## van der Waals heterostructure of monolayer HfSe2 on polar monolayer In2Te3 (α-In2Se3 structure), 2×2 on √3×√3 R30°, polar layer lattice-matched by strain and polarized toward HfSe2, contact on its tetrahedral side
rev-vdW-DF2 results
remark: not checked against measurements; rough, as the gap is nearly or fully closed
V(top vacuum) − V(bottom vacuum): 0.387 V

## monolayer ZrS2 on a polar monolayer of CuBiP2S6, √3×√3 on 1×1 cells, rotated by 30°, the polar layer strained to fit, the polar layer's dipole towards ZrS2, which lies on its side with the Cu
HSE06-D3(BJ) on r²SCAN+rVV10 geometries results
remark: not checked against measurements
V(top vacuum) − V(bottom vacuum): 0.356 V

## H-phase MoTe2 monolayer supported on a polar α-In2Se3-like Ga2Te3 monolayer, 2×2 on √3×√3 cells, rotated by 30°, the polar layer strained to fit, the polar layer's dipole towards H-MoTe2, which lies on its fourfold side
optB86b-vdW results
remark: not checked against measurements; rough, as the gap is nearly or fully closed
V(top vacuum) − V(bottom vacuum): 0.708 V